First-principles data

A gallium dopant on a silver site in beta-AgAlO2 (25% Ga doping) was studied in PBEsol, where its lattice constant a equals 5.232 Å, its unit-cell edge length b equals 6.969 Å, its c lattice constant equals 5.539 Å, its average distance from the dopant site to its 4 nearest neighbors equals 2.312 Å and its volumetric strain based on volume per atom equals 0.384 %.

Al6CoFeRu4 [No. 38] was studied in HSE06 (remark: not the ground state), where its calculated bandgap equals 0.00 eV.

GeSnV [No. 153] was studied in HSE06, where its calculated bandgap equals 0.00 eV.

Within PBEsol, a magnesium dopant on a cobalt site in L21 AlCo2Nb (substitution level 1/16) is found to have a density of states N(E) averaged over approximately E_F ± 0.4 eV of 0.550 states/eV per atom, an electron spin polarization in an energy window around E_F of -1.73 %, a net magnetic moment of the simulation cell (spin only) of 14.73 μB and a maximum spin magnetic moment on a single atom of 1.081 μB.